When the etch step (*N)2SiF2 + HF(g) + HF(g) → (*N)SiF3 + *NH + HF(g) (HF breaking the Si-N back bond, with a second HF as the proton's relay; once the site has reacted with 1 HF; the site also has a dative bond to *NH2) on (0001) surface of β-Si3N4 with 6.0 NH2 nm⁻² and 6.0 NH nm⁻² (1.50 nm^2 surface supercell) is calculated with transition-state theory on RPBE//r2SCAN+rVV10 (remark: r2SCAN+rVV10 missed its lab check on barriers; a barrierless path may exist; a higher saddle may lie on the way; a lower path may exist; the saddle covers only a later part of the step), the log10 of the rate constant of crossing the barrier in s⁻¹ (from the adsorbed state, 25 °C) is -16.0, the log10 of the rate constant of crossing the barrier in s⁻¹ (from the adsorbed state, 250 °C) is -3.7 and the log10 of the rate constant of crossing the barrier in s⁻¹ (from the adsorbed state, 600 °C) is 2.8.
When the reaction O-H* + GeCl4 + pyridine → O-GeCl3* + pyridine·HCl (first ligand exchange) on α-cristobalite SiO2(101) surface with 4.9 single silanol groups/nm² (slab area 1.63 nm² per cell) is calculated with transition-state theory on HSE06-D3(BJ)//r2SCAN+rVV10 (remark: r2SCAN+rVV10 missed its lab check on barriers; the products lie above the transition state), the log10 of the rate constant of crossing the barrier in s⁻¹ (from the adsorbed state, 100 °C) is 5.0, the log10 of the rate constant of crossing the barrier in s⁻¹ (from the adsorbed state, 200 °C) is 6.4, the log10 of the rate constant of crossing the barrier in s⁻¹ (from the adsorbed state, 300 °C) is 7.3 and the log10 of the rate constant of crossing the barrier in s⁻¹ (from the adsorbed state, 400 °C) is 7.9.
We ran transition-state theory on RPBE//r2SCAN+rVV10 on the etch step (*Si)SiCl3 + Cl(g) → *Si• + SiCl4(g) (Cl• breaking the last Si-Si back bond; once the site has reacted with 2 HCl) on (2×1) Si(100) with H on every dimer atom, one each (1.18 nm^2 surface supercell) (remark: r2SCAN+rVV10 missed its lab check on barriers; a barrierless path may exist; semilocal DFT tends to lower or remove radicals' barriers; the path was followed in a higher electronic state) and found that its log10 of the rate constant of crossing the barrier in s⁻¹ (from the adsorbed state, 25 °C) is 6.2 and its log10 of the rate constant of crossing the barrier in s⁻¹ (from the adsorbed state, 250 °C) is 8.8.
When the reaction O-InEt2* + H2O → O-InEt(OH)* + C2H6 (co-reactant's ligand exchange; following O-H* + InEt3 → O-InEt2* + C2H6; the grafted In is bonded to two O of the surface) on OH-covered a-InGaZnO4 with 6.9 OH sites per nm² (slab area 1.16 nm² per cell) is calculated with transition-state theory on r2SCAN+rVV10 (remark: this method missed its lab check on barriers; one patch of a glass that a learned potential made; other bonds change too; the barrier may be largely the molecule's release from another site), the log10 of the rate constant of crossing the barrier in s⁻¹ (from the adsorbed state, 400 °C) is 3.3.
We ran transition-state theory on ωB97M-V//r2SCAN+rVV10 on the reaction PH2C(CH3)3(g) → PHC(CH3)3* + H* (dissociative adsorption; PHC(CH3)3 goes to the Ga atom and H to the As atom) at two bonded surface atoms (bare Ga and bare As) on adsorbate-free GaAs(110) (periodic surface cell, 1.35 nm²) (remark: r2SCAN+rVV10 missed its lab check on barriers) and found that its log10 of the rate constant of crossing the barrier in s⁻¹ (from the adsorbed state, 400 °C) is 0.4, its log10 of the rate constant of crossing the barrier in s⁻¹ (from the adsorbed state, 550 °C) is 2.8 and its log10 of the rate constant of crossing the barrier in s⁻¹ (from the adsorbed state, 700 °C) is 4.4.
When the reaction O-H* + O-SiH(NMe2)2* → (O)2SiH(NMe2)* + HNMe2 (later ligand exchange; following O-H* + SiH(NMe2)3 → O-SiH(NMe2)2* + HNMe2; the grafted Si is bonded to one O of the surface) on α-Al2O3(0001), hydroxylated, 15.3 bridging OH groups/nm² (periodic surface cell, 1.37 nm²) is calculated with transition-state theory on rev-vdW-DF2//r2SCAN+rVV10 (remark: r2SCAN+rVV10 missed its lab check on barriers; a higher saddle may lie on the way; a lower path may exist), the log10 of the rate constant of crossing the barrier in s⁻¹ (100 °C) is 3.4, the log10 of the rate constant of crossing the barrier in s⁻¹ (200 °C) is 5.3, the log10 of the rate constant of crossing the barrier in s⁻¹ (300 °C) is 6.5 and the log10 of the rate constant of crossing the barrier in s⁻¹ (400 °C) is 7.3.
When the reaction SiH3* → SiH2* + H* (further dissociation; following SiH3(NiPr2) → SiH3* + NiPr2*; the grafted Si is bonded to one O of the surface) on clean anatase TiO2(101) surface (periodic surface cell, 1.16 nm²) is calculated with transition-state theory on HSE06-D3(BJ)//r2SCAN+rVV10 (remark: not checked against measurements), the log10 of the rate constant of crossing the barrier in s⁻¹ (100 °C) is 0.1, the log10 of the rate constant of crossing the barrier in s⁻¹ (200 °C) is 2.7, the log10 of the rate constant of crossing the barrier in s⁻¹ (300 °C) is 4.4 and the log10 of the rate constant of crossing the barrier in s⁻¹ (400 °C) is 5.6.
When the etch step (*Ge)(*GeH)2GeI + I(g) → (*GeH)2GeI2 + *Ge• (I• breaking the Ge-Ge back bond) on Ge(110) covered by 1 ML H (one per top Ge atom) (1.36 nm^2 surface supercell) is calculated with transition-state theory on HSE06-D3(BJ)//r2SCAN+rVV10 (remark: this method missed its lab check on barriers; its electronic state is in doubt; semilocal DFT tends to lower or remove radicals' barriers), the log10 of the rate constant of crossing the barrier in s⁻¹ (from the adsorbed state, 25 °C) is 3.7, the log10 of the rate constant of crossing the barrier in s⁻¹ (from the adsorbed state, 250 °C) is 7.6 and the log10 of the rate constant of crossing the barrier in s⁻¹ (from the adsorbed state, 600 °C) is 9.7.
We ran transition-state theory on ωB97M-V//r2SCAN+rVV10 on the ligand transfer F* + BBr3 → Br* + BFBr2, which hands Br to a top Ga atom (originally bonded to 5 F) on fivefold site on the (01-12) surface of GaF3 (2.01 nm^2 surface supercell) (remark: r2SCAN+rVV10 missed its lab check on barriers; a lower path may exist; the products lie above the transition state; the saddle may be that of another motion) and found that its log10 of the rate constant of crossing the barrier in s⁻¹ (from the adsorbed state, 150 °C) is 11.6, its log10 of the rate constant of crossing the barrier in s⁻¹ (from the adsorbed state, 250 °C) is 11.9 and its log10 of the rate constant of crossing the barrier in s⁻¹ (from the adsorbed state, 350 °C) is 12.0.
We ran transition-state theory on ωB97M-V//r2SCAN+rVV10 on the reaction O-InCl2* + H2O → O-InCl(OH)* + HCl (co-reactant's ligand exchange; following O-H* + InCl3 → O-InCl2* + HCl; the grafted In is bonded to one O and one OH of the surface) on hydroxylated (110) face of rutile SnO2 with 4.7 terminal OH and 4.7 bridging OH per nm² (periodic surface cell, 1.29 nm²) (remark: r2SCAN+rVV10 missed its lab check on barriers; sensitive to the slab's thickness; the products lie above the transition state) and found that its log10 of the rate constant of crossing the barrier in s⁻¹ (from the adsorbed state, 400 °C) is 4.6.
When the etch step SF6(g) → 2 F (each on 1 Ru) + SF4 (near the surface, with no covalent bond to it) (SF6 breaking its S-F bond) on pristine RuO2(110) surface (1.18 nm^2 surface supercell) is calculated with transition-state theory on r2SCAN+rVV10 (remark: not checked against measurements; r2SCAN+rVV10's magnetism here may be an artefact), the log10 of the rate constant of crossing the barrier in s⁻¹ (from the adsorbed state, 25 °C) is 9.2, the log10 of the rate constant of crossing the barrier in s⁻¹ (from the adsorbed state, 250 °C) is 11.0 and the log10 of the rate constant of crossing the barrier in s⁻¹ (from the adsorbed state, 600 °C) is 12.0.
We ran transition-state theory on rev-vdW-DF2//r2SCAN+rVV10 on the reaction AsH2C(CH3)3(g) + CH3* → AsHC(CH3)3* + CH4(g) (exchange with a surface group; the molecule's H atom bonds to the surface group's C atom, and the rest of the molecule stays on the surface) at a surface In atom on otherwise clean InP(111)A-(2×2) (H on an adjacent P, 1.80 nm² surface cell) (remark: not checked against measurements) and found that its log10 of the rate constant of crossing the barrier in s⁻¹ (from the adsorbed state, 400 °C) is 5.9, its log10 of the rate constant of crossing the barrier in s⁻¹ (from the adsorbed state, 550 °C) is 7.1 and its log10 of the rate constant of crossing the barrier in s⁻¹ (from the adsorbed state, 700 °C) is 7.9.
When the reaction O-AlMe(OiPr)* + H2O → O-Al(OH)(OiPr)* + CH4 (co-reactant's ligand exchange; following O-H* + AlMe2(OiPr) → O-AlMe(OiPr)* + CH4; the grafted Al is bonded to two O and one OH of the surface) on hydroxylated monoclinic HfO2 (001) with a bridging OH density of 7.6 nm⁻² (slab area 1.06 nm² per cell) is calculated with transition-state theory on rev-vdW-DF2//r2SCAN+rVV10 (remark: r2SCAN+rVV10 missed its lab check on barriers; the barrier may be largely the molecule's release from another site), the log10 of the rate constant of crossing the barrier in s⁻¹ (from the adsorbed state, 400 °C) is 6.0.
When the reaction C2H5* + H* → C2H6(g) (recombinative desorption) at two top atoms that face each other across a trough (In-C2H5 and Sb-H) on InSb (110) surface, otherwise clean (periodic surface cell, 1.80 nm²) is calculated with transition-state theory on ωB97M-V//r2SCAN+rVV10 (remark: r2SCAN+rVV10 missed its lab check on barriers), the log10 of the rate constant of crossing the barrier in s⁻¹ (300 °C) is 2.3, the log10 of the rate constant of crossing the barrier in s⁻¹ (400 °C) is 3.8 and the log10 of the rate constant of crossing the barrier in s⁻¹ (500 °C) is 4.9.
We ran transition-state theory on rev-vdW-DF2//r2SCAN+rVV10 on the ligand transfer F* + Zn(CH3)2 → CH3* + ZnF(CH3), which hands CH3 to a top In atom (originally bonded to 3 O and 3 F) on fluorinated (111) surface of cubic bixbyite In2O3, 3.4 F atoms/nm² (1.78 nm^2 surface supercell) (remark: r2SCAN+rVV10 missed its lab check on barriers; a higher saddle may lie on the way; the barrier may be largely the molecule's release from another site; the products lie above the transition state; the reagent may bind far more strongly at the surface's O) and found that its log10 of the rate constant of crossing the barrier in s⁻¹ (from the adsorbed state, 150 °C) is 0.7, its log10 of the rate constant of crossing the barrier in s⁻¹ (from the adsorbed state, 250 °C) is 3.0 and its log10 of the rate constant of crossing the barrier in s⁻¹ (from the adsorbed state, 350 °C) is 4.5.